A N–B defect pair (N<sub>O</sub>–B<sub>Mg</sub>) in MgO (magnesium oxide) (charge -2, atom: N with 1 B at 1.34 Å and 5 Mg at 2.07 to 2.18 Å, part of the defect) was studied in r2SCAN ΔSCF (remark: such values missed their lab check), where its N 1s BE shift referenced to the nitrogen-on-oxygen defect with charge -1 equals 1.75 eV, its initial-state N 1s binding-energy shift with respect to the N_O defect with charge -1 equals 1.56 eV and its final-state relaxation contribution to the N 1s BE shift (reference: N on the O sublattice at charge -1) equals 0.19 eV.
Within r2SCAN ΔSCF on r2SCAN+rVV10 geometries, an N atom (bonded to 2 C and Sn; one of 2 alike) of intact adsorbed Sn(NMe2)4 on hydroxyl-covered monoclinic ZrO<sub>2</sub>(-111) with a bridging OH density of 4.5 × 10¹⁴ cm⁻² (surface concentration Γ = 0.75 nm⁻²) (remark: not checked against measurements; a bond of the surface opens) is found to have a N 1s core-level shift (CLS) referenced to N with 2 C and one Sn as bonded neighbors in the isolated Sn(NMe2)4 molecule of -1.30 eV, an initial-state contribution to ΔE<sub>B</sub>(N 1s), referenced to the N site with one Sn and 2 C neighbors in Sn[N(CH3)2]4(g) of -0.41 eV and a final-state (screening) part of the N 1s shift relative to N bonded to 2 C and Sn in gaseous Sn(NMe2)4 of -0.89 eV.
An N atom (in C11H24HfN3; bonded to 2 C and Hf; N-C 1.44 to 1.45 Å, N-Hf 2.01 Å) of reacted HfCp(NMe2)3 (turned into C11H24HfN3 (with H from the slab, on O)) on hydroxylated anatase TiO<sub>2</sub> (001) facet with 4.7 singly coordinated OH groups per nm² (surface concentration Γ = 0.78 nm⁻²) was studied in r2SCAN ΔSCF on r2SCAN+rVV10 geometries (remark: not checked against measurements; the real surface's full reconstruction is left out; other products may be lower), where its N 1s binding-energy shift relative to gas-phase HfCp(NMe2)3 (N bonded to 2 C and Hf), averaged over 3 atoms of this kind equals -0.17 eV, its N 1s ΔE<sub>i</sub>, initial-state part, relative to N bonded to 2 C and Hf in gaseous HfCp(NMe2)3, averaged over 3 such atoms equals 0.88 eV and its ΔBE_FS(N 1s) vs. N bonded to 2 C and Hf in gas-phase CpHf(NMe2)3, averaged over 3 such atoms equals -1.05 eV.
An N atom (bonded to 2 Si at 1.73 to 1.74 Å and 1 Ga at 1.88 Å; 2.9 Å from the defect's centre; 1.1 Å into the amorphous Si3N4 from the interface at the Ga face (0001) of GaN) at an N dangling bond (backed by two Si and one Ga) (charge -1; 1.3 Å into the amorphous Si3N4 from the interface at the Ga face (0001) of GaN) in a stack of GaN with Si<sub>3</sub>N<sub>4</sub> films on its polar faces was studied in r2SCAN ΔSCF on HSE06 geometries (remark: atoms' shifts narrowly missed their lab check; one small model of the interface), where its N 1s chemical shift relative to the same atom in the absence of the defect equals -0.55 eV.
An N atom (bonded to 2 C and Hf, and to Si of the surface) of intact adsorbed Hf(NEt2)4 on amorphous SiO<sub>2</sub> surface at a coverage of 4.1 F atoms per nm² (surface concentration Γ = 0.69 nm⁻²) was studied in PBEsol ΔSCF on r2SCAN+rVV10 geometries (remark: not checked against measurements; one small patch, and a learned potential made the glass; the surface is metastable, as it has a lower form), where its N 1s CLS referenced to N bonded to 2 C and Hf in free Hf(NEt2)4 molecule equals 2.11 eV.
An N atom (bonded to H and 2 Si, and to Al of the surface; donating an H bond to N) of intact adsorbed SiMe3(NHSiMe3) on clean (10-10)-oriented AlN surface (surface concentration Γ = 0.59 nm⁻²) was studied in PBEsol ΔSCF on r2SCAN+rVV10 geometries (remark: not checked against measurements; at best metastable, as a reacted form is lower), where its N 1s core-level shift with respect to N with H and 2 Si neighbors in free SiMe3(NHSiMe3) equals 0.82 eV.
An N atom (bonded to C and Mo, and to 2 Ru of the surface) of intact adsorbed Mo(NtBu)2(NMe2)2 on uncovered (0001) face of ruthenium (surface concentration Γ = 0.63 nm⁻²) was studied in RPBE ΔSCF on r2SCAN+rVV10 geometries (remark: not checked against measurements; partly dissociated, with a bond stretched by over 18%), where its core-level N 1s binding-energy shift (relative to N bonded to C and Mo in gaseous Mo(NtBu)2(NMe2)2, after adding the adsorbate-free surface's work function) equals 0.04 eV.
Within PBEsol ΔSCF on HSE06 geometries, an N atom (bonded to 3 Si at 1.76 to 1.80 Å; 5.1 Å from the defect's centre; 2.9 Å into the amorphous Si3N4 from the other interface) at an N vacancy (charge 0; spin moment 1 μB; 4.2 Å into the amorphous Si3N4 from the interface) in a stack of Si3N4 on Si(111) (remark: atoms' shifts narrowly missed their lab check; one small model of the interface; the mean of any spin-split line; atoms move off their sites) is found to have a nitrogen 1s binding energy minus its average over the interior of the amorphous Si<sub>3</sub>N<sub>4</sub> lacking the defect of 0.11 eV.
Within PBEsol ΔSCF on HSE06 geometries, an N atom (bonded to 1 N at 1.64 Å, 2 Si at 1.77 to 1.82 Å and 1 Ga at 2.06 Å; 2.7 Å from the defect's centre; 1.4 Å into the amorphous Si3N4 from the interface at the metal face (0001) of Al0.25Ga0.75N) at an N dangling bond (backed by two Si and one Ga) (charge +1; 1.3 Å into the amorphous Si3N4 from the interface at the metal face (0001) of Al0.25Ga0.75N) in a stack of Al<sub>0.25</sub>Ga<sub>0.75</sub>N with Si<sub>3</sub>N<sub>4</sub> films on its polar faces (remark: atoms' shifts narrowly missed their lab check; one small model of the interface; includes a wider rearrangement of the stack) is found to have a N 1s chemical shift relative to the same atom in the absence of the defect of 2.33 eV, a N 1s initial-state shift referenced to the same atom without the defect of 2.63 eV and a ΔE<sub>B</sub>^final(N 1s), screening term only, vs. the same atom without the defect of -0.30 eV.
A Hf–C defect pair (Hf<sub>Si</sub>–C<sub>Si</sub>) in beta-Si<sub>3</sub>N<sub>4</sub> (P6<sub>3</sub>/m) (charge -2, atom: N with 1 C at 1.31 Å, 1 Si at 1.74 Å and 1 Hf at 2.11 Å, 1.3 Å from the defect) was studied in r2SCAN ΔSCF (remark: such values missed their lab check), where its N 1s core-level shift relative to the same site in the perfect crystal equals -0.50 eV, its ΔE<sub>B</sub>(N 1s) relative to the perfect-crystal N site average equals -0.81 eV, its N 1s BE shift due to initial-state effects, relative to the same lattice site in the pristine bulk equals -0.21 eV and its core-hole screening component of the nitrogen 1s XPS chemical shift vs. the same crystallographic site in the defect-free crystal equals -0.29 eV.
Within r2SCAN ΔSCF, a Sc–Ca defect pair (Sc<sub>Ga</sub>–Ca<sub>Ga</sub>) in GaN (gallium nitride) (charge -1, atom: N with 2 Ga at 1.89 Å, 1 Sc at 2.00 Å and 1 Ca at 2.23 Å, 2.0 Å from the defect) (remark: such values missed their lab check) is found to have a N 1s binding energy shift with respect to the pristine bulk of -1.56 eV, a N 1s BE shift due to initial-state effects, relative to the perfect lattice of -1.64 eV and a final-state relaxation contribution to the N 1s BE shift from the perfect-lattice value of 0.08 eV.
An N atom (in C10H28N5Ta; bonded to 2 C and Ta; N-C 1.32 to 1.47 Å, N-Ta 2.23 Å) of reacted Ta(NMe2)5 (split into C10H28N5Ta (on Ir and O) and 2 × H (on Ir)) on (111) surface of iridium with 25% of its fcc hollows occupied by oxygen in a 2×2 superstructure (surface concentration Γ = 0.98 nm⁻²) was studied in RPBE ΔSCF on r2SCAN+rVV10 geometries (remark: not checked against measurements; other products may be lower), where its core-level N 1s binding-energy shift (relative to N bonded to 2 C and Ta in gaseous Ta(NMe2)5, a mean over 5 such atoms, after adding the adsorbate-free surface's work function) equals 0.17 eV.